DFT results

- triclinic BiSb₃P₄Se₄ (space group P1, #1), on the lattice of BiSb3P4S4: r2SCAN+D3(BJ) computed band-gap energy 0.7 eV
- rhombohedral SnSb₂Te₄ (space group R3̄m, #166), -0.5% uniaxial strain along [1-100]: rVV10 energy difference ΔE with respect to the unstrained lattice 0.130 meV/atom, applied uniaxial stress (σ > 0 for tension) -0.240 GPa
- CdSnZn2Te4 (space group I-4), +1.5% uniaxial strain along [001], other dimensions held: GGA-PBEsol (remark: without LO-TO splitting) highest Γ-point phonon frequency 173 cm^-1
- triclinic LiCuZnSnS₂Se₂ (space group P1, #1): HSE harmonic average of the effective mass of holes over crystal directions 0.504 m_0, alloy formation enthalpy from the C2 parent compounds Cu₂ZnSnS₂Se₂ and Li₂ZnSnS₂Se₂ 1.036 meV/atom
- tetragonal RbTaAs₂ (space group I4̄2d, #122): HSE formation energy per atom -0.3 eV/atom
- orthorhombic Ca₃YLu₂Rh₆ (space group Cmmm, #65): HSE computed band-gap energy 0.0 eV
- monoclinic Pb₇Sn₃ (space group C2/m, #12), -2% biaxial strain in the (001) plane: GGA-PBEsol a-axis length 17.06 Å, length of lattice vector b 4.846 Å, lattice parameter c 7.023 Å, ρ 10.48 g/cm3, mean NN distance 3.346 Å, minimum first-shell distance around Pb 3.321 Å
- YLu3Ni4Sb4 (space group P-43m): SCAN+rVV10 (remark: doubtful: it includes the strain energy of another functional's geometry) alloy formation enthalpy from the F4̄3m parent compounds YNiSb and LuNiSb 3.552 meV/atom
- rhombohedral KNaSnPbBr₆ (space group R3, #146): GGA-PBEsol formation energy per atom -1.3 eV/atom
- monoclinic Nb₅Mo₃C₄ (space group Cm, #8): HSE formation energy per atom -0.5 eV/atom
- tetragonal La₂Mn₂O₃S₂ (space group I4/mmm, #139): r²SCAN total magnetic moment per atom 0.0 μB per atom
- monoclinic copper germanium sulphide, +0.8% uniaxial strain along [001]: r²SCAN first-shell Cu bond distance (max.) 2.305 Å, average strain perpendicular to the loading direction -0.229 %
- TiSiC2 (space group P-4m2): DFT-LDA bulk modulus B_0 199 GPa
- tetragonal Zr₂AgIn (space group P4/mmm, #123): r²SCAN ρ 8.075 g/cm3, mean NN distance 3.034 Å, a-axis length 3.148 Å, lattice parameter c 8.406 Å, mean In-site bond distance (CN = 12) 3.128 Å
- L21 MnCo₂Sn, -1.5% uniaxial strain along [110]: DFT-LDA electronic density of states near the Fermi level (within about 0.2 eV) 0.350 states/eV per atom, average v_F 5.023 10⁵ m/s, spin polarisation of the electronic states near the Fermi level 75.43 %, largest atomic spin magnetic moment 3.068 μ_B; vs measured: unstrained MnCo2Sn (L2_1, Fm-3m): ordered moment = 4 μB (for Mn)
- tetragonal Ti₂TaMo₃ (space group P4mm, #99): PET-OMat-S (machine-learned potential) (remark: without LO-TO splitting) highest Γ-point phonon frequency 262 cm^-1
- GaAl4N5 (space group I-4): HSE a-axis length 6.942 Å, lattice parameter c 4.392 Å, ρ 3.886 g/cm3, mean NN distance 1.894 Å, average bond length from Al to its 4 closest atoms 1.889 Å
- rhombohedral Zr₂AlC (space group R3m, #160), on the lattice of Ti2AlC: HSE12 electronic density of states near the Fermi level (within about 0.2 eV) 0.299 states/eV per atom, average v_F 5.182 10⁵ m/s
- rhombohedral WV₂S₆ (space group R3̄, #148): HSE (remark: doubtful: it includes the strain energy of another functional's geometry) formation energy per atom -0.8 eV/atom
- monoclinic CoRhO₄ (space group P2/m, #10): HSE06+D3(BJ) average volume per atom 11 A^3/atom
- cubic CuZn₃Te₄ (space group P4̄3m, #215): MACE-MPA-0 (machine-learned potential) (remark: without LO-TO splitting) highest Γ-point phonon frequency 165 cm^-1
- Sc2O2S (space group P-3m1), -3% uniaxial strain along [0001]: HSE computed direct band gap 4.052 eV
- hexagonal CaNiSi₂ (space group P6₃/mmc, #194): HSE (remark: doubtful: it includes the strain energy of another functional's geometry) formation energy per atom -0.6 eV/atom
- SrCdSn (space group P63mc): rMS-RPBEl formation energy per atom -0.6 eV/atom